First-principles data

1. ordered BaSrZn<sub>0.5</sub>Cd<sub>0.5</sub> in No. 38: AM05 (remark: doubtful: it includes the strain energy of another functional's geometry) ΔE<sub>mix</sub> vs. Cmmm Ba<sub>4</sub>ZnCd and Cmmm Sr<sub>4</sub>ZnCd 0.079 meV per atom